First-principles data

crystal, symmetry, system, theory, result, observed
ordered Mg0.5Zn1.5RhSi, "P3m1, No. 156", -, PET-OMat-S (machine-learned potential), arithmetic mean of the Voigt and Reuss shear moduli 63.71 GPa; E_VRH 161.5 GPa; elastic stiffness constant C11 235.7 GPa; elastic stiffness constant C12 109.5 GPa; elastic stiffness constant C13 50.72 GPa; elastic stiffness constant C33 175.7 GPa, -
IO4Sb2Yb, "P4/mmm, No. 123", -, MACE-MPA-0 (machine-learned potential), arithmetic mean of the Voigt and Reuss shear moduli 18.26 GPa; E_VRH 49.63 GPa; elastic stiffness constant C11 126.5 GPa; elastic stiffness constant C12 92.23 GPa; elastic stiffness constant C13 27.15 GPa; elastic stiffness constant C33 59.24 GPa, -
ClSSc, "Pmmn, No. 59", -, PET-OMAD-S+D3(BJ) (machine-learned potential), arithmetic mean of the Voigt and Reuss shear moduli 25.00 GPa; E_VRH 61.39 GPa; Poisson's ratio (Voigt–Reuss–Hill average) 0.228, -
Ni2SiV, "P21/m, No. 11", -, SevenNet-l3i5 (machine-learned potential), arithmetic mean of the Voigt and Reuss shear moduli 46.54 GPa; E_VRH 128.2 GPa; Poisson's ratio (Voigt–Reuss–Hill average) 0.377; vL (polycrystal) 5.762 km s⁻¹; polycrystalline transverse sound velocity 2.561 km s⁻¹; Debye characteristic temperature from elastic data 381.3 K, -
MgRh2S4, "Fd-3m, No. 227", on the lattice of MnRh2S4, GGA-PBEsol, arithmetic mean of the Voigt and Reuss shear moduli 25.35 GPa; E_VRH 71.91 GPa; elastic stiffness constant C11 164.1 GPa; elastic stiffness constant C12 138.8 GPa; elastic stiffness constant C44 40.24 GPa, -
AlCuFeTi, "F-43m, No. 216", -, PET-OMat-S (machine-learned potential), arithmetic mean of the Voigt and Reuss shear moduli 55.22 GPa; E_VRH 145.4 GPa; elastic stiffness constant C11 169.4 GPa; elastic stiffness constant C12 113.7 GPa; elastic stiffness constant C44 87.10 GPa; Poisson's ratio (Voigt–Reuss–Hill average) 0.317, -
Br6NiSr, "R-3, No. 148", -, PET-OMat-S (machine-learned potential), arithmetic mean of the Voigt and Reuss shear moduli 6.09 GPa; E_VRH 16.67 GPa; elastic stiffness constant C11 28.42 GPa; elastic stiffness constant C12 13.83 GPa; elastic stiffness constant C13 18.11 GPa; elastic stiffness constant C33 38.87 GPa, -
Pt, "R-3m, No. 166", -, EAM (force field), arithmetic mean of the Voigt and Reuss shear moduli 32.77 GPa; E_VRH 94.60 GPa; structural energy difference ΔE relative to the fcc phase 2.01 meV per atom; Poisson's ratio (Voigt–Reuss–Hill average) 0.443; vL (polycrystal) 3.866 km s⁻¹; polycrystalline transverse sound velocity 1.235 km s⁻¹, "Pt (Fm-3m): shear modulus = 60.4 GPa (polycrystal), longitudinal speed of sound = 4.08 km/s (ultrasonic), transverse speed of sound = 1730 m/s (293 K); Pt (fcc, Fm-3m): Young's modulus = 168 GPa; Pt (phase not stated): Poisson's ratio = 0.39 (polycrystal, annealed, 99.99% pure)"
CoFe6MnPt2, "P4mm, No. 99", -, SevenNet-0 (machine-learned potential), arithmetic mean of the Voigt and Reuss shear moduli 63.99 GPa; E_VRH 167.9 GPa; elastic stiffness constant C11 188.9 GPa; elastic stiffness constant C12 116.4 GPa; elastic stiffness constant C13 132.3 GPa; elastic stiffness constant C33 207.9 GPa, -
Bi4La3Li3, "I-43d, No. 220", -, MACE-MPA-0 (machine-learned potential), arithmetic mean of the Voigt and Reuss shear moduli 29.64 GPa; E_VRH 71.57 GPa; elastic stiffness constant C11 83.21 GPa; elastic stiffness constant C12 19.56 GPa; elastic stiffness constant C44 28.26 GPa; Poisson's ratio (Voigt–Reuss–Hill average) 0.207, -
NiRuSi3Ta, "R3m, No. 160", -, PET-OMat-S (machine-learned potential), arithmetic mean of the Voigt and Reuss shear moduli 54.55 GPa; E_VRH 147.9 GPa; elastic stiffness constant C11 230.8 GPa; elastic stiffness constant C12 133.5 GPa; elastic stiffness constant C13 131.8 GPa; elastic stiffness constant C33 287.5 GPa, -
ordered Mg1.5Zn0.25Cd0.25PdSi, "Cm, No. 8", -, SevenNet-l3i5 (machine-learned potential), arithmetic mean of the Voigt and Reuss shear moduli 26.14 GPa; E_VRH 70.95 GPa; Poisson's ratio (Voigt–Reuss–Hill average) 0.357; vL (polycrystal) 4.747 km s⁻¹; polycrystalline transverse sound velocity 2.236 km s⁻¹; Debye characteristic temperature from elastic data 290.8 K, -